(0001)-oriented SiO$_2$ in the α-quartz phase with an uncovered, siloxane-bridged surface, reaction GaMe3 → GaMe2* + Me* (dissociative adsorption), computational cell spanning 1.44 nm^2 by transition-state theory on HSE06-D3(BJ)//r2SCAN+rVV10 with a ωB97M-V cluster correction (remark: r2SCAN+rVV10 missed its lab check on barriers; may be largely strain) => log10 surface reaction rate constant (s⁻¹, from the adsorbed state, 300 °C) -15.8, log10 surface reaction rate constant (s⁻¹, from the adsorbed state, 400 °C) -11.9
β-Si$_3$N$_4$(0001) terminated with 6.0 NH$_2$ and 6.0 NH groups per nm², reaction N-H* + Mg(EtCp)2 → N-Mg(EtCp)* + EtCpH (first ligand exchange), computational cell spanning 1.50 nm^2 by transition-state theory on rev-vdW-DF2//r2SCAN+rVV10 (remark: r2SCAN+rVV10 missed its lab check on barriers) => log10 surface reaction rate constant (s⁻¹, from the adsorbed state, 100 °C) -2.3, log10 surface reaction rate constant (s⁻¹, from the adsorbed state, 200 °C) 0.8, log10 surface reaction rate constant (s⁻¹, from the adsorbed state, 300 °C) 2.9, log10 surface reaction rate constant (s⁻¹, from the adsorbed state, 400 °C) 4.3
amorphous Al2O3 with 7.2 OH per nm², reaction O-H* + Si2Cl6 → O-Si(SiCl3)Cl2* + HCl (first ligand exchange; SiCl3 = trichlorosilyl), 1.11 nm² cell by transition-state theory on ωB97M-V//r2SCAN+rVV10 (remark: r2SCAN+rVV10 missed its lab check on barriers; a higher saddle may lie on the way; one patch of a glass that a learned potential made; other bonds change too) => log10 k$_{ads}$→TS (k in s⁻¹) at 100 °C 10.1, log10 k$_{ads}$→TS (k in s⁻¹) at 200 °C 10.6, log10 k$_{ads}$→TS (k in s⁻¹) at 300 °C 11.0, log10 k$_{ads}$→TS (k in s⁻¹) at 400 °C 11.2
clean InAs(001)-β2(2×4), reaction GaCl3(g) → GaCl2* + Cl* (dissociative adsorption; GaCl2 goes to the As atom and Cl to the In atom) at a threefold atom at the trench's edge and the dimer atom that it bears (bare In and bare As), 2.96 nm² cell by transition-state theory on HSE06-D3(BJ)//r2SCAN+rVV10 (remark: r2SCAN+rVV10 missed its lab check on barriers; a lower path may exist) => log10 k$_{ads}$→TS (k in s⁻¹) at 400 °C 7.7, log10 k$_{ads}$→TS (k in s⁻¹) at 550 °C 8.6, log10 k$_{ads}$→TS (k in s⁻¹) at 700 °C 9.3
Ge(111) with a single hydrogen atom chemisorbed on each first-layer germanium atom, etch step (*Ge)GeCl3 + HF(g) + H2O(g) → *GeH + GeCl3F(g) + H2O(g) (HF breaking the last Ge-Ge back bond, with H2O as the proton's relay), lateral cell size: 1.25 nm² by transition-state theory on HSE06-D3(BJ)//r2SCAN+rVV10 (remark: r2SCAN+rVV10 missed its lab check on barriers) => log10 of the elementary-step rate constant in s⁻¹ from the adsorbed state at T = 25 °C -31.8, log10 of the elementary-step rate constant in s⁻¹ from the adsorbed state at T = 250 °C -13.2, log10 of the elementary-step rate constant in s⁻¹ from the adsorbed state at T = 600 °C -3.2
hydrogen-terminated GaN(0001) surface, reaction B(C2H5)3(g) + H* → B(C2H5)2* + C2H6(g) (exchange with a surface group; the molecule's C atom bonds to the surface group's H atom, and the rest of the molecule stays on the surface) at a surface Ga atom, 3/4 ML H, 1.05 nm² supercell by transition-state theory on ωB97M-V//r2SCAN+rVV10 (remark: not checked against measurements; a lower path may exist) => log10 k$_{ads}$→TS (k in s⁻¹) at 700 °C 2.3, log10 k$_{ads}$→TS (k in s⁻¹) at 900 °C 4.0, log10 k$_{ads}$→TS (k in s⁻¹) at 1100 °C 5.2
hydroxylated monoclinic ZrO2(-111), with 4.5 bridging OH per nm², reaction O-Zr(C5H5)(NMe2)2* + O3 → O-Zr(C5H5)(NMe2)(NMeCH2-OOOH)* (oxidant's insertion; following O-H* + ZrCp(NMe2)3 → O-Zr(C5H5)(NMe2)2* + HNMe2; the grafted Zr is bonded to two O of the surface), 1.33 nm² cell by transition-state theory on rev-vdW-DF2//r2SCAN+rVV10 (remark: not checked against measurements; a barrierless path may exist; a lower path may exist; a spin crossing wasn't calculated; an electron probably moves on adsorption; one determinant describes ozone poorly; other bonds change too; the surface has already gained unpaired spins) => log10 k$_{ads}$→TS (k in s⁻¹) at 100 °C 3.5, log10 k$_{ads}$→TS (k in s⁻¹) at 200 °C 5.5, log10 k$_{ads}$→TS (k in s⁻¹) at 300 °C 6.8, log10 k$_{ads}$→TS (k in s⁻¹) at 400 °C 7.7
hydroxylated bixbyite In$_2$O$_3$(111) with 3.4 bridging OH/nm², reaction O-InCl2* + H2O → O-InCl(OH)* + HCl (co-reactant's ligand exchange; following O-H* + InCl3 → O-InCl2* + HCl; the grafted In is bonded to one O and one OH of the surface), 1.78 nm² simulation cell by transition-state theory on HSE06-D3(BJ)//r2SCAN+rVV10 (remark: r2SCAN+rVV10 missed its lab check on barriers; a higher saddle may lie on the way; the products lie above the transition state; the saddle may be that of another motion) => log10 k$_{ads}$→TS (k in s⁻¹) at 400 °C 2.4